Simulation summary

| Formula | Case | Functional | Remark | Result |
|---|---|---|---|---|
| N substituting for O in a TiN(001)/monoclinic HfO$_2$(010)/TiN(001) stack carrying 3.7 extra O atoms per nm² | in monoclinic HfO$_2$, 10.0 Å from the outermost electrode layer at interface 1, site with 3 Hf nearest neighbours, areal density 9.4×10¹³ cm⁻² | DFT-r2SCAN | one site in one model | defect charge state in electronic equilibrium with the electrode -1 e; defect-to-electrode electron transfer (Bader charge analysis) -0.43; Q$_{Bader}$(N) -1.66 e; shortest interatomic distance from the N atom to a bonded neighbor, Hf 1.98 Å |
| H interstitial in a stack of monoclinic ZrO$_2$(010) between two TiN(001) electrodes with 5.5 more O per nm² | monoclinic ZrO$_2$ side of interface 1, 10.9 Å from the outer electrode plane, sheet density 9.2×10¹³ cm⁻² | LAK | one site in one model | defect charge state in electronic equilibrium with the electrode 1 e; defect-to-electrode electron transfer (Bader charge analysis) 0.37; Q$_{Bader}$(H) 0.58 e |
| substitutional La_Hf in a Mo(110)/m-HfO$_2$(010)/Mo(110) stack with 5.6 excess O atoms per nm² | in monoclinic HfO$_2$, 10.6 Å from the outermost electrode layer at interface 2, site with 7 O nearest neighbours, areal density 9.4×10¹³ cm⁻² | LAK | one site in one model | defect charge state in electronic equilibrium with the electrode -1 e; defect-to-electrode electron transfer (Bader charge analysis) -0.41; Q$_{Bader}$(La) 2.17 e |
| C-for-O substitution in the Ru(0001)/a-SiO$_2$/Ru(0001) stack (excess O: 1.1 nm⁻²) | N = 10.5×10¹³ cm⁻², a-SiO$_2$ site coordinated to 2 Si, 9.2 Å from the electrode's outermost plane at interface 1 | LAK | one site in one model | defect charge state in electronic equilibrium with the electrode 0.00 e; defect-to-electrode electron transfer (Bader charge analysis) -0.03; Q$_{Bader}$(C) -1.62 e |
| Cl on O's site in a stack of orthorhombic Hf0.5Zr0.5O2 between TiN(111) electrodes with 5.6 more O per nm² | 7.3 Å from the electrode's outer plane at interface 1, in the orthorhombic Hf0.5Zr0.5O2, at a site bonded to 2 Hf + 1 Zr, 6.3×10¹³ per cm² | DFT-r2SCAN | one site in one model; the oxide holds a little charge at the Fermi level | defect charge state in electronic equilibrium with the electrode -1 e |
| an O vacancy in a stack of monoclinic HfO2(010) between Pt(111) electrodes | 6.3 Å from the electrode's outer plane at interface 2, in the monoclinic HfO2, at a site bonded to 3 Hf, 9.4×10¹³ per cm² | DFT-HSE06 | one site in one model; includes a false magnetism of the electrode | defect charge state in electronic equilibrium with the electrode 2 e; defect-to-electrode electron transfer (Bader charge analysis) 0.89; shortest Hf-Hf distance across the vacancy 3.71 Å |
| hydrogen interstitial in an amorphous Al$_2$O$_3$ capacitor stack with Ru(0001) electrodes | distance 9.0 Å to the electrode's outermost atomic plane, interface 2, in the a-Al$_2$O$_3$ layer, 10.5×10¹³ cm⁻² | DFT-r2SCAN | one site in one model; the charge is unsure | defect charge state in electronic equilibrium with the electrode 1 e |
| La on Zr's site in a stack of orthorhombic Hf0.5Zr0.5O2 between W(001) electrodes with 6.0 more O per nm² | 8.0 Å from the electrode's outer plane at interface 1, in the orthorhombic Hf0.5Zr0.5O2, at a site bonded to 7 O, 7.5×10¹³ per cm² | DFT-HSE06 | one site in one model | defect charge state in electronic equilibrium with the electrode -1 e; defect-to-electrode electron transfer (Bader charge analysis) -0.43; shortest interatomic distance from the La atom to a bonded neighbor, O 2.24 Å; Q$_{Bader}$(La) 2.19 e |
| V_O in an Mo(110)/a-SiO$_2$/Mo(110) stack with 1.8 extra O atoms per nm² | N = 8.9×10¹³ cm⁻², a-SiO$_2$ site coordinated to 2 Si, 8.1 Å from the electrode's outermost plane at interface 1 | LAK | one site in one model | defect charge state in electronic equilibrium with the electrode 0.00 e; defect-to-electrode electron transfer (Bader charge analysis) 0.02 |
| O interstitial in a stack of monoclinic HfO$_2$(001) between two TaC(001) electrodes | monoclinic HfO$_2$ side of interface 1, 7.9 Å from the outer electrode plane, sheet density 7.5×10¹³ cm⁻² | LAK | one site in one model; the defect moves or rebonds away from this site | defect charge state in electronic equilibrium with the electrode -2 e; defect-to-electrode electron transfer (Bader charge analysis) -0.84; Q$_{Bader}$(O) -1.36 e |
| hydrogen interstitial in an amorphous HfO$_2$ capacitor stack with Ru(0001) electrodes | distance 7.5 Å to the electrode's outermost atomic plane, interface 1, in the a-HfO$_2$ layer, 10.5×10¹³ cm⁻² | DFT-r2SCAN | one site in one model | defect charge state in electronic equilibrium with the electrode 1 e; defect-to-electrode electron transfer (Bader charge analysis) 0.39; Q$_{Bader}$(H) 0.63 e; shortest interatomic distance from the H atom to a bonded neighbor, O 0.990 Å |
| interstitial O in a stack of monoclinic HfO2(001) between Ti3AlC(001) electrodes | 7.6 Å from the electrode's outer plane at interface 1, in the monoclinic HfO2, 7.5×10¹³ per cm² | DFT-HSE06 | one site in one model; the defect moves or rebonds away from this site; run without spin | defect charge state in electronic equilibrium with the electrode -2 e; defect-to-electrode electron transfer (Bader charge analysis) -0.48; shortest interatomic distance from the O atom to a bonded neighbor, Hf 2.03 Å; Q$_{Bader}$(O) -1.35 e |
| H on O's site in a stack of amorphous Al$_2$O$_3$ between Mo(110) electrodes | N = 8.9×10¹³ cm⁻², a-Al$_2$O$_3$ site coordinated to 3 Al, 8.8 Å from the electrode's outermost plane at interface 1 | LAK | one site in one model; the defect moves or rebonds away from this site | defect charge state in electronic equilibrium with the electrode 1 e |
| an O vacancy in a stack of amorphous Al2O3 between TaN(001) electrodes with 4.8 more O per nm² | 7.8 Å from the electrode's outer plane at interface 1, in the amorphous Al2O3, at a site bonded to 3 Al, 8.0×10¹³ per cm² | LAK | one site in one model | defect charge state in electronic equilibrium with the electrode 2 e; defect-to-electrode electron transfer (Bader charge analysis) 0.88 |
| N occupying a lattice O site in a metal/oxide/metal stack of monoclinic HfO$_2$(010) with W(110) contacts and a surplus of 5.6 O atoms per nm² | in monoclinic HfO$_2$, 9.0 Å from the outermost electrode layer at interface 1, site with 3 Hf nearest neighbours, areal density 9.4×10¹³ cm⁻² | DFT-r2SCAN | one site in one model; the defect moves or rebonds away from this site | defect charge state in electronic equilibrium with the electrode -1 e; defect-to-electrode electron transfer (Bader charge analysis) -0.39; Q$_{Bader}$(N) -1.67 e; shortest interatomic distance from the N atom to a bonded neighbor, Hf 2 Å |
| V_O defect in the TaN(001)–a-HfO$_2$–TaN(001) sandwich | N = 8.0×10¹³ cm⁻², a-HfO$_2$ site coordinated to 3 Hf, 7.2 Å from the electrode's outermost plane at interface 2 | DFT-HSE06 | one site in one model | defect charge state in electronic equilibrium with the electrode 0.00 e; defect-to-electrode electron transfer (Bader charge analysis) -0.01; shortest Hf-Hf distance across the vacancy 3.20 Å |
| V_O in an W(110)/a-SiO$_2$/W(110) stack with 1.8 extra O atoms per nm² | N = 8.8×10¹³ cm⁻², a-SiO$_2$ site coordinated to 2 Si, 7.5 Å from the electrode's outermost plane at interface 1 | LAK | one site in one model | defect charge state in electronic equilibrium with the electrode 0.00 e; defect-to-electrode electron transfer (Bader charge analysis) 0.14 |
| interstitial O in a stack of amorphous HfO2 and amorphous SiO2 between TiN(001) electrodes with 1.7 more O per nm² | 10.5 Å from the electrode's outer plane at interface 1 (with the amorphous HfO2) and 1.7 Å from the boundary between the oxides, in the amorphous HfO2, 8.6×10¹³ per cm² | DFT-HSE06 | one site in one model; the defect moves or rebonds away from this site; the charge is unsure | defect charge state in electronic equilibrium with the electrode -2 e |
| single missing O atom in a stack of amorphous ZrO$_2$ between two Pt(111) electrodes | N = 9.9×10¹³ cm⁻², a-ZrO$_2$ site coordinated to 3 Zr, 5.9 Å from the electrode's outermost plane at interface 1 | LAK | one site in one model; the defect moves or rebonds away from this site; includes another atom's leaving its site; only metastable here; run without spin | defect charge state in electronic equilibrium with the electrode 2 e; defect-to-electrode electron transfer (Bader charge analysis) 0.76 |